Computed values

* SiMe3Cl adsorbed on fluorinated α-Al2O3(1-102), with 8.2 terminal F and 8.2 bridging F per nm², coverage 0.82 per nm², intact: ωB97M-V//r2SCAN+rVV10 (remark: not checked against measurements; the surface is metastable, as it has a lower form; a bond of the surface opens) E_slab+ads − E_slab − E_ads,free -1.24 eV
* HfZrO4 [Pc], La on Zr's site next to a vacancy of O, on the O site with 1 Hf + 2 Zr neighbours at a mean 2.11 Å, net spin 0 μB at charge +1 and 1 μB at charge 0: DD-r2SCAN mass-weighted structural difference ΔQ = (Σ m_i ΔR_i²)^½ between charge states +1 and 0 2.94 amu^½ Å, maximum displacement of any atom between the q = +1 and q = 0 geometries 0.29 Å
* Rh (fcc) sigma-9 (221)[11̄0] symmetric tilt boundary containing Ta, 1 solute atom per 0.87 nm²: r2SCAN (remark: this method missed its lab check) segregation energy at the most stable site, relative to a substitutional site in bulk Rh (negative = favorable segregation) -0.21 eV
* amorphous oxide of In and Ga in the atomic ratio 3:1, O atom (bonded to 1 In and 2 Ga; 3.74 Å from the defect) at interstitial H (charge +1; as a hydroxyl; nearest metals Ga at 2.2 Å, In at 2.6 Å, In at 3.0 Å, Ga at 3.1 Å and In at 3.2 Å): r2SCAN (remark: such values missed their lab check; a learned potential made the glass) C_Q (e²qQ/h) of ¹⁷O 4.70 MHz, quadrupolar asymmetry 0.82